{"formula": "HfSiO₄ (hafnium orthosilicate)", "sg": "Cmmm", "case": "(0 1 0) face, d_slab = 6.5 Å", "xc": "PBE0@PBE", "electron affinity [eV]": 4.37}